Computed values

At the r²SCAN level, gold-197 Mössbauer spectra of AgAuInPd in F-43m shows a quadrupole splitting (Au) of 0.00 mm/s.
At the r²SCAN level, gold-197 Mössbauer spectra of AuInPtRh in F-43m shows a quadrupole splitting (Au) of 0.00 mm/s.
According to r²SCAN, gold-197 Mössbauer spectra of AuCuGaTi in F-43m has a quadrupole splitting (Au) of 0.00 mm/s.
According to r²SCAN, the 197Au Mössbauer spectrum of Nb6AuAl in Pm-3 has a quadrupole splitting (Au) of 0.00 mm/s.